Calculated properties

1. 3-atom Au cluster on TiN(111) terminated by a complete NH layer at the positions of the next N layer, most stable horizontal arrangement: r2SCAN+rVV10 (remark: an idealized termination) d_min(Au-Au) in the cluster 2.54 angstrom, nearest-neighbor distance to a surface H atom 2.30 angstrom, Bader charge transfer from the cluster to the support (positive when the cluster loses electrons) -0.66 e, μ_spin(cluster), Hirshfeld 0.0 Bohr magnetons, cluster–support adhesion energy, E_adh (gas-phase cluster fixed in the adsorbed geometry as reference, positive for binding) 3.04 eV
2. a 5-atom Au cluster on Cu(100), lowest flat-lying form: r2SCAN+rVV10 d_min(Au-Au) in the cluster 2.69 angstrom, nearest-neighbor distance to a surface Cu atom 2.50 angstrom, Bader charge transfer from the cluster to the support (positive when the cluster loses electrons) -1.46 e, μ_spin(cluster), Hirshfeld 0.0 Bohr magnetons, cluster–support adhesion energy, E_adh (gas-phase cluster fixed in the adsorbed geometry as reference, positive for binding) 12.11 eV
3. cluster of 3 Au atoms on the clean Ta termination of θ-TaN(0001), lowest-energy 3D or upright configuration: DFT-PBEsol d_min(Au-Au) in the cluster 2.64 angstrom, nearest-neighbor distance to a surface Ta atom 2.71 angstrom, Bader charge transfer from the cluster to the support (positive when the cluster loses electrons) -1.41 e, μ_spin(cluster), Hirshfeld 0.0 Bohr magnetons, cluster–support adhesion energy, E_adh (gas-phase cluster fixed in the adsorbed geometry as reference, positive for binding) 8.10 eV
4. a 4-atom Au cluster on bare β-Mo2N(001), lowest flat-lying form: DFT-PBEsol d_min(Au-Au) in the cluster 2.73 angstrom, nearest-neighbor distance to a surface N atom 2.54 angstrom, Bader charge transfer from the cluster to the support (positive when the cluster loses electrons) -1.74 e, μ_spin(cluster), Hirshfeld 0.0 Bohr magnetons, cluster–support adhesion energy, E_adh (gas-phase cluster fixed in the adsorbed geometry as reference, positive for binding) 10.41 eV
5. a 6-atom Au cluster on bare monoclinic HfO2(-111), lowest flat-lying form: r2SCAN+rVV10 (remark: the flat form isn't level) d_min(Au-Au) in the cluster 2.53 angstrom, nearest-neighbor distance to a surface O atom 2.12 angstrom, Bader charge transfer from the cluster to the support (positive when the cluster loses electrons) -0.24 e, μ_spin(cluster), Hirshfeld 0.0 Bohr magnetons, cluster–support adhesion energy, E_adh (gas-phase cluster fixed in the adsorbed geometry as reference, positive for binding) 4.49 eV
6. 3-atom Au cluster on the bare, p(2×2)-reconstructed Si(100) surface with buckled dimers, lowest-energy 3D or upright configuration: r2SCAN+rVV10 d_min(Au-Au) in the cluster 2.60 angstrom, nearest-neighbor distance to a surface Si atom 2.28 angstrom, Bader charge transfer from the cluster to the support (positive when the cluster loses electrons) -1.18 e, μ_spin(cluster), Hirshfeld 0.0 Bohr magnetons, cluster–support adhesion energy, E_adh (gas-phase cluster fixed in the adsorbed geometry as reference, positive for binding) 5.93 eV
7. a 2-atom Au cluster on Ru(0001), with a full layer of H in fcc hollows, lowest heaped or upright form: r2SCAN+rVV10 d_min(Au-Au) in the cluster 2.49 angstrom, nearest-neighbor distance to a surface H atom 2.08 angstrom, Bader charge transfer from the cluster to the support (positive when the cluster loses electrons) -0.19 e, μ_spin(cluster), Hirshfeld 0.0 Bohr magnetons, cluster–support adhesion energy, E_adh (gas-phase cluster fixed in the adsorbed geometry as reference, positive for binding) 2.13 eV
8. cluster of 6 Au atoms on adsorbate-free tetragonal W2N(001) isostructural with β-Mo2N, lowest-energy 3D or upright configuration: DFT-PBEsol (remark: the surface is metastable, as it has a lower form) d_min(Au-Au) in the cluster 2.61 angstrom, nearest-neighbor distance to a surface W atom 2.68 angstrom, Bader charge transfer from the cluster to the support (positive when the cluster loses electrons) -2.06 e, μ_spin(cluster), Hirshfeld 0.0 Bohr magnetons, cluster–support adhesion energy, E_adh (gas-phase cluster fixed in the adsorbed geometry as reference, positive for binding) 11.59 eV
9. Au 2-mer on monolayer hexagonal BN, lowest-energy 3D or upright configuration: r2SCAN+rVV10 d_min(Au-Au) in the cluster 2.47 angstrom, nearest-neighbor distance to a surface N atom 2.23 angstrom, Bader charge transfer from the cluster to the support (positive when the cluster loses electrons) -0.12 e, μ_spin(cluster), Hirshfeld 0.0 Bohr magnetons, cluster–support adhesion energy, E_adh (gas-phase cluster fixed in the adsorbed geometry as reference, positive for binding) 1.13 eV
10. a 3-atom Au cluster on a free monolayer of MoS2, with one top S in 16 missing, lowest flat-lying form: r2SCAN+rVV10 (remark: the flat form isn't level) d_min(Au-Au) in the cluster 2.59 angstrom, nearest-neighbor distance to a surface S atom 2.57 angstrom, Bader charge transfer from the cluster to the support (positive when the cluster loses electrons) -0.15 e, μ_spin(cluster), Hirshfeld 0.1 Bohr magnetons, cluster–support adhesion energy, E_adh (gas-phase cluster fixed in the adsorbed geometry as reference, positive for binding) 4.15 eV
11. a 5-atom Au cluster on bare α-Al2O3(0001), lowest flat-lying form: r2SCAN+rVV10 (remark: the flat form isn't level) d_min(Au-Au) in the cluster 2.56 angstrom, nearest-neighbor distance to a surface O atom 2.24 angstrom, Bader charge transfer from the cluster to the support (positive when the cluster loses electrons) -0.40 e, μ_spin(cluster), Hirshfeld 0.7 Bohr magnetons, cluster–support adhesion energy, E_adh (gas-phase cluster fixed in the adsorbed geometry as reference, positive for binding) 4.21 eV